DFT results

DD-RSH-CAM predicts that Al6Si5 (No. 167) has a calculated bandgap of 0.76 eV.
rVV10 gives VSSe (P3m1) (on the lattice of HfSSe) a mean density of states in a window of roughly ±0.4 eV centred on EF of 0.594 states/eV per atom, a spin polarisation of the electronic states near the Fermi level of 35.70 % and a max. atomic spin moment ms of 1.247 μB.
DFT-r2SCAN gives VCsCl6 (No. 148) an E_f of -1.51 eV/atom.
DFT-r2SCAN gives HfTiGe4 (Amm2) (+1.2% biaxial strain in the (001) plane) (remark: without LO-TO splitting) a highest-frequency Γ mode without LO–TO splitting of 246 cm⁻¹.
PET-OMAD-S (machine-learned potential) gives Cu4AgRh (No. 123) a lowest zone-center optical phonon frequency (negative if imaginary) of 84.51 cm⁻¹.
MACE-MPA-0 (machine-learned potential) predicts that LaCo3Pd2 (Cmmm) has a lowest zone-center optical phonon frequency (negative if imaginary) of 74.72 cm⁻¹.
HSE06+D3(BJ) predicts that PSe2 (No. 5) has a lowest zone-center optical phonon frequency (negative if imaginary) of 32.83 cm⁻¹.
DFT-PBEsol gives B20 RuSi (+2.25% biaxial strain parallel to (001)) a total energy per atom referenced to zero strain of 12.13 meV per atom and an average in-plane normal stress (+ tensile, − compressive) of 6.636 GPa.